Simulation summary

tetragonal ordered Ga0.2Al0.8N (space group I-4) by GGA-PBEsol → minimum optical phonon frequency ω_min at the Γ point (imaginary modes negative) 245.7 1/cm, relative permittivity εr (electronic contribution, averaged over directions) 4.861, directionally averaged lattice thermal conductivity κL at room temperature 94.67 W/(m·K), lattice thermal conductivity perpendicular to the c axis at room temperature 97.93 W/(m·K), isotropic average of the lattice thermal conductivity tensor at room temperature in the absence of isotopic disorder 97.75 W/(m·K), long-wavelength index of refraction (isotropic average) 2.205
Mg2CdNi3Zn2 (space group Immm) by SevenNet-0 (machine-learned potential) → minimum optical phonon frequency ω_min at the Γ point (imaginary modes negative) 64.72 1/cm
orthorhombic Nb2Si4TiW (space group Pmm2) by MACE-MPA-0 (machine-learned potential) (remark: doubtful: it relaxed to a cell whose proportions differ from the given one's by over 8%) → minimum optical phonon frequency ω_min at the Γ point (imaginary modes negative) 21.47 1/cm
rhombohedral SeZn (space group R3m), under biaxial strain of +1% in the (0001) plane by Stillinger-Weber (force field) → minimum optical phonon frequency ω_min at the Γ point (imaginary modes negative) 51.06 1/cm
trigonal ordered TiS0.5SeTe0.5 (space group P3m1) by rVV10 → minimum optical phonon frequency ω_min at the Γ point (imaginary modes negative) 22.06 1/cm
In4N2PSb (space group P3m1), -2% biaxial strain in the (0001) plane by GGA-PBEsol → minimum optical phonon frequency ω_min at the Γ point (imaginary modes negative) 17.13 1/cm
cubic AlBa2NbO6 (space group Fm-3m) by r²SCAN → minimum optical phonon frequency ω_min at the Γ point (imaginary modes negative) 139.5 1/cm, relative permittivity εr (electronic contribution, averaged over directions) 4.530, long-wavelength index of refraction (isotropic average) 2.128, extraordinary minus ordinary refractive index 0.000
tetragonal Au3Hf2Rh (space group P4mm), uniaxially strained by -1% along [110] by SevenNet-0 (machine-learned potential) → minimum optical phonon frequency ω_min at the Γ point (imaginary modes negative) 47.44 1/cm
orthorhombic AgNb2 (space group Fmmm), with the lattice vectors of Nb2Cu by GGA-PBEsol → minimum optical phonon frequency ω_min at the Γ point (imaginary modes negative) 108.5 1/cm
rhombohedral BaCu2Li (space group R3m) by SevenNet-l3i5 (machine-learned potential) → minimum optical phonon frequency ω_min at the Γ point (imaginary modes negative) 58.65 1/cm
orthorhombic ordered InAs0.4Sb0.6 (space group Imm2) by BEEF-vdW → minimum optical phonon frequency ω_min at the Γ point (imaginary modes negative) 35.38 1/cm
SnN (space group P-62m) by DFT-LDA → minimum optical phonon frequency ω_min at the Γ point (imaginary modes negative) 64.15 1/cm
tetragonal InNi2Sn (space group P4/mmm) by HSE → minimum optical phonon frequency ω_min at the Γ point (imaginary modes negative) 59.17 1/cm
rhombohedral NiYZn4 (space group R3m), with the lattice vectors of YPdZn4 by HSE → minimum optical phonon frequency ω_min at the Γ point (imaginary modes negative) 59.49 1/cm
rhombohedral Br6CaPt (space group R-3) by PET-OMat-S (machine-learned potential) → minimum optical phonon frequency ω_min at the Γ point (imaginary modes negative) 57.11 1/cm
tetragonal MoPt4 (space group I4/m) by r²SCAN → minimum optical phonon frequency ω_min at the Γ point (imaginary modes negative) 112.8 1/cm